Simulation summary

- bare ZrN(100), etch step *NH + HF(g) → F (on 1 Zr) + *NH-H (HF splitting its H-F bond; once the site has reacted with 1 HF), 1.36 nm² cell: r²SCAN+rVV10 d_N-H (new bond, product) 1.02 Å